We ran DFT-LDA on a neutral Bi-on-Sb antisite (site 1 of 5) in BiSb5Te9 (P3m1) (45-atom cell, from the pure elements) (remark: doubtful: it includes the strain energy of another functional's geometry) and found that its formation energy is -0.24 eV.
When a neutral vacancy on the sulfur sublattice (VS) (site 1 of 5) in monoclinic Sn2Pt2S7Te (Cm) (24-atom supercell, elemental reference states) is calculated with PET-OMat-S+D3(BJ) (machine-learned potential), the formation energy is 1.99 eV.
We ran GGA-PBEsol on a neutral vacancy on the antimony sublattice (VSb) (site 2 of 2) in monoclinic In2Al5As5Sb2 (Cm) (42-atom supercell, elemental reference states) and found that its formation energy is 2.90 eV.
When a neutral vacancy on the oxygen sublattice (VO) (site 2 of 3) in monoclinic CaBiO3 (C2/c) (40-atom supercell, elemental reference states) is calculated with r2SCAN meta-GGA, the formation energy is 1.80 eV.
When a neutral vacancy on the chromium sublattice (v_Cr) in orthorhombic V2Cr2GaSe8 (Imm2) (26-atom supercell, elemental reference states) is calculated with GGA-PBEsol, the formation energy is 2.16 eV.
We ran N12 on a neutral vacancy on the hydrogen sublattice (VH) (6-fold site) in rhombohedral La2PoH4 (R-3m) (49-atom supercell, elemental reference states) (remark: doubtful: it includes the strain energy of another functional's geometry) and found that its formation energy is 0.80 eV.
When a neutral vacancy on the indium sublattice (VIn) (site 6 of 6) in monoclinic ZnIn6GeN8 (Pm) (32-atom supercell, elemental reference states) is calculated with HSE06 hybrid DFT (remark: doubtful: it includes the strain energy of another functional's geometry), the formation energy is 6.07 eV.
When a neutral Cd vacancy (site 2 of 2) in MgBeCd2Te4 (Cm) (48-atom cell, from the pure elements) is calculated with HSE06 hybrid DFT (remark: doubtful: it includes the strain energy of another functional's geometry), the formation energy is 3.17 eV.